{"formula": "non-crystalline As0.37Se0.63", "xc": "r2SCAN", "remark": "a learned potential made the glass", "DC dielectric constant": 10.232}